Relaxed structures from a DFT study of one C atom on free-standing graphene with a divacancy rebuilt as three pentagons and three heptagons

They can include metastable forms, forms that only their symmetry keeps from distorting, and reference structures, such as a clean host or a free molecule. Many lattices were held, and may come from another functional. Learned potentials proposed many of the starting structures, and made any amorphous part.

A sheet (71 C atoms, net moment 1 μB), relaxed in r2SCAN+rVV10:
71
Lattice="14.7365 0 0 -7.3683 12.7622 0 0 0 14" pbc="T T F"
C 3.816 0.716 6.396
C 6.226 0.714 6.427
C 2.523 1.25 6.441
C 5.003 1.431 6.418
C -2.466 9.946 6.447
C -2.397 11.349 6.404
C -3.58 12.076 6.41
C -1.173 12.058 6.409
C 1.629 0.084 6.511
C 7.444 1.426 6.498
C 2.403 2.68 6.501
C 4.928 2.833 6.481
C 7.392 2.849 6.529
C 3.643 3.46 6.512
C 6.15 3.555 6.526
C -0.031 5.627 6.545
C -2.509 7.135 6.527
C -0.033 7.051 6.53
C -1.258 7.794 6.505
C -3.739 7.885 6.533
C -1.245 9.21 6.469
C -3.747 9.327 6.499
C -0.012 9.909 6.49
C -4.986 10.119 6.542
C 0.027 11.334 6.462
C -4.886 11.579 6.498
C 1.245 12.048 6.547
C 8.675 0.708 6.565
C 9.926 1.413 6.646
C -0.15 2.69 6.601
C 9.841 2.841 6.611
C 1.136 3.368 6.553
C -1.274 3.564 6.603
C 8.606 3.565 6.572
C 11.04 3.565 6.629
C 1.165 4.836 6.554
C 3.641 4.887 6.569
C -1.271 4.968 6.563
C 6.131 4.972 6.585
C 8.583 4.997 6.586
C 11.02 5 6.592
C 2.395 5.57 6.573
C 4.874 5.636 6.613
C -2.5 5.709 6.562
C 7.351 5.709 6.605
C 9.793 5.733 6.586
C 2.4 7.004 6.605
C 9.775 7.174 6.574
C 1.191 7.751 6.568
C 8.545 7.915 6.621
C 1.196 9.179 6.579
C 8.522 9.371 6.643
C 0.251 0.092 6.705
C -0.66 1.283 6.678
C 12.483 1.436 6.726
C 12.262 2.847 6.655
C 4.87 7.058 6.696
C 7.337 7.142 6.657
C 3.62 7.724 6.688
C 6.095 7.811 6.748
C 2.41 9.885 6.711
C 2.434 11.322 6.717
C 11.192 0.689 6.78
C 3.603 9.135 6.793
C 7.273 10.059 6.834
C 6.082 9.237 6.904
C 3.629 12.026 6.949
C 4.801 9.837 7.014
C 7.062 11.515 7.066
C 4.712 11.212 7.29
C 5.875 11.824 7.604

A sheet (71 C atoms), relaxed in r2SCAN+rVV10:
71
Lattice="14.7365 0 0 -7.3683 12.7622 0 0 0 14" pbc="T T F"
C 6.271 0.709 6.289
C 5.045 1.424 6.32
C -2.319 11.338 6.317
C -1.096 12.054 6.286
C 3.876 0.705 6.362
C 8.709 0.714 6.399
C 7.474 1.426 6.364
C 4.936 2.821 6.445
C 7.4 2.851 6.434
C -2.43 9.941 6.443
C 0.034 9.912 6.431
C 0.108 11.337 6.361
C -3.487 12.056 6.365
C 1.341 12.05 6.399
C 11.201 0.726 6.5
C 9.932 1.433 6.463
C 12.375 1.546 6.545
C 9.832 2.865 6.496
C 6.156 3.55 6.473
C 8.603 3.578 6.494
C -1.21 9.213 6.47
C 1.236 9.186 6.493
C 2.465 9.898 6.495
C 5.007 11.219 6.544
C 2.565 11.331 6.462
C 3.832 12.039 6.499
C 2.599 1.223 6.586
C 2.402 2.641 6.631
C 12.203 2.944 6.579
C 3.641 3.431 6.552
C 11.001 3.634 6.552
C 3.636 4.86 6.591
C -1.277 4.999 6.634
C 6.131 4.96 6.554
C 8.579 5.012 6.559
C 10.997 5.06 6.586
C 2.391 5.544 6.622
C -0.025 5.627 6.636
C 4.867 5.606 6.585
C -2.505 5.74 6.605
C 7.352 5.705 6.584
C 9.774 5.78 6.592
C 2.407 6.984 6.591
C 4.864 7.024 6.606
C -0.014 7.058 6.583
C 7.343 7.137 6.636
C -2.5 7.157 6.584
C 9.76 7.219 6.622
C 3.63 7.704 6.586
C -1.236 7.802 6.552
C 1.212 7.752 6.558
C 6.091 7.765 6.634
C -3.731 7.902 6.591
C 3.635 9.13 6.551
C -3.724 9.33 6.552
C 4.836 9.821 6.578
C -4.962 10.12 6.636
C -4.758 11.534 6.599
C 13.805 1.308 6.655
C -0.218 2.68 6.71
C 1.106 3.321 6.685
C -1.302 3.599 6.654
C 1.154 4.805 6.655
C 8.522 7.959 6.655
C 6.067 9.165 6.654
C 8.475 9.442 6.687
C 7.151 10.084 6.709
C 6.433 11.461 6.652
C -5.525 12.757 6.929
C 14.298 0.004 6.954
C -6.617 12.739 7.714

A sheet (71 C atoms), relaxed in r2SCAN+rVV10:
71
Lattice="14.7365 0 0 -7.3683 12.7622 0 0 0 14" pbc="T T F"
C 14.713 0 6.221
C 1.367 0 7.001
C 3.694 0.704 7.002
C 6.172 0.707 7
C 8.666 0.709 6.999
C 11.214 0.721 6.998
C 2.397 1.24 7.002
C 14.015 1.206 6.999
C 4.921 1.408 7.001
C 7.409 1.41 6.999
C 9.919 1.417 6.998
C 12.427 1.478 6.998
C -0.162 2.718 6.999
C 2.348 2.669 7.001
C 4.876 2.81 7
C 7.362 2.835 6.999
C 9.828 2.84 6.998
C 12.242 2.869 6.998
C 1.099 3.39 7
C 3.598 3.443 7.001
C 6.116 3.532 7
C -1.275 3.573 6.999
C 8.582 3.552 6.999
C 11.019 3.58 6.999
C 1.145 4.859 7.001
C 3.612 4.881 7
C 6.105 4.947 7
C -1.279 4.987 7
C 8.563 4.98 6.999
C 11.001 5.014 7
C -0.043 5.65 7.001
C 2.383 5.59 7.001
C 4.847 5.619 7
C -2.512 5.72 7
C 7.331 5.678 7
C 9.773 5.733 7
C 2.405 7.029 7
C 4.857 7.042 7
C -2.521 7.144 7.001
C -0.037 7.084 7.001
C 7.326 7.113 7
C 9.752 7.173 7.001
C 3.633 7.749 7
C -1.263 7.815 7.002
C 1.194 7.783 7.001
C 6.089 7.775 7
C -3.757 7.882 7.002
C 8.513 7.904 7.001
C -1.253 9.231 7.002
C 1.214 9.21 7.001
C 3.651 9.183 6.999
C 6.094 9.19 6.999
C -3.771 9.32 7.002
C 8.468 9.373 7.001
C -0.006 9.927 7.001
C 2.459 9.923 6.999
C 4.874 9.894 6.999
C -2.492 9.953 7.002
C 7.206 10.044 7
C -5.021 10.094 7.002
C 2.551 11.346 6.999
C 5.058 11.284 6.999
C -2.447 11.355 7.002
C 0.041 11.352 7
C -4.971 11.523 7.003
C 6.647 11.556 6.999
C 3.845 12.042 6.998
C -3.674 12.059 7.003
C -1.196 12.056 7.001
C 1.298 12.054 6.999
C 14.711 0 7.779
